Simulation summary

We ran vdW-DF3-opt1 on InGaAlP2As (Cm, no. 8) (remark: doubtful: it includes the strain energy of another functional's geometry) and found that its energy of mixing from Ga2AlP2As and In2AlP2As in the Cm structure is 8.128 meV/atom.